DFT results

Within HSE06 on r2SCAN+rVV10 geometries, a free-standing (101) slab of polar orthorhombic (Pca21) Hf$_{0.5}$Zr$_{0.5}$O$_{2}$ with 6 cation layers (polar axis: c, ordering: alternate Hf/Zr planes, supercell: 1×2, O²⁻ transferred from negative to positive face: 1 per 74 Å²) (remark: this method missed its lab check; the k-mesh can miss a band edge) is found to have an ionisation energy (from the bulk band edge, polarization's positive face) of 7.85 eV and an ionisation energy (from the bulk band edge, polarization's negative face) of 7.20 eV.
an unsupported ($\bar{1}$11) nanosheet comprising 5 cationic layers of m-HfO$_{2}$ (P21/c) (44 Å² surface cell, 4 H$_{2}$O added to each of the top and bottom faces) was studied in r2SCAN+rVV10 (remark: not checked against measurements; some molecules are loosely bound and turn easily; sensitive to the arrangement of H; the k-mesh can miss a band edge), where its ionisation energy (face with the higher vacuum level) equals 5.50 eV, its ionisation energy (face with the lower vacuum level) equals 5.44 eV, its electron affinity (face with the higher vacuum level) equals 0.84 eV, its electron affinity (face with the lower vacuum level) equals 0.77 eV and its computed band gap (counting any surface states) equals 4.7 eV.
an unsupported (101) nanosheet comprising 12 cationic layers of m-ZrO$_{2}$ (P21/c) (zero adsorbate coverage) was studied in one-shot HSE06 on r2SCAN+rVV10 orbitals and geometries (remark: not checked against measurements; the k-mesh can miss a band edge), where its ionisation energy (mean of both faces) equals 6.94 eV, its electron affinity (mean of both faces) equals 1.50 eV and its computed band gap (counting any surface states) equals 5.4 eV.
a β-Ga$_{2}$O$_{3}$(100) slab in vacuum (3 cation layers, bulk space group C2/m) (indexed with a = 12.2 Å, b = 3.0 Å, c = 5.8 Å, no adsorbates) was studied in one-shot HSE06 on r2SCAN+rVV10 orbitals and geometries (remark: not checked against measurements; the k-mesh can miss a band edge), where its ionisation energy (face with the higher vacuum level) equals 9.12 eV, its ionisation energy (face with the lower vacuum level) equals 7.07 eV, its electron affinity (face with the higher vacuum level) equals 6.08 eV, its electron affinity (face with the lower vacuum level) equals 4.03 eV and its computed band gap (counting any surface states) equals 3.0 eV.
Within r2SCAN+rVV10, a free-standing (110) film of 4 cation layers cut from rutile (P42/mnm) SnO2 (in-plane lattice relaxed, with areas as cut, bare) (remark: the same calculation in HSE06 missed its lab check; the k-mesh can miss a band edge) is found to have an ionisation energy (from the bulk band edge, mean of both faces) of 8.39 eV.
Within r2SCAN+rVV10, a freestanding (110)-oriented film of rocksalt MgO (Fm-3m, 10 cation layers thick) (2×2 surface unit cell, area 50 Å², H$_{2}$O adsorbed on both sides, 3 on each) (remark: not checked against measurements; sensitive to the arrangement of H; the k-mesh can miss a band edge) is found to have an ionisation energy (face with the higher vacuum level) of 5.51 eV, an ionisation energy (face with the lower vacuum level) of 5.37 eV, an electron affinity (face with the higher vacuum level) of 1.33 eV, an electron affinity (face with the lower vacuum level) of 1.18 eV and a computed band gap (counting any surface states) of 4.2 eV.
a freestanding (10$\bar{1}$0)-oriented film of wurtzite ZnO (P63mc, 6 cation layers thick) (ε$_{xx}$ = ε$_{yy}$ = -2%, clean slab) was studied in r2SCAN+rVV10 (remark: the same calculation in HSE06 missed its lab check; the k-mesh can miss a band edge), where its ionisation energy (from the bulk band edge, mean of both faces) equals 6.26 eV.
Within r2SCAN+rVV10, a free-standing (101) slab of tetragonal (P42/nmc) ZrO$_{2}$ with 6 cation layers (Miller indices based on a 3.6 × 3.6 × 5.2 Å unit cell, unpassivated, 2 La_Zr + 1 V_O per 45 Å² cell, La in the first subsurface cation layer) (remark: not checked against measurements; the doped film is only metastable; the k-mesh can miss a band edge) is found to have an ionisation energy (face near the dopants) of 5.91 eV, an ionisation energy (far face) of 7.15 eV, an electron affinity (face near the dopants) of 2.18 eV, an electron affinity (far face) of 3.42 eV and a computed band gap (counting any surface states) of 3.7 eV.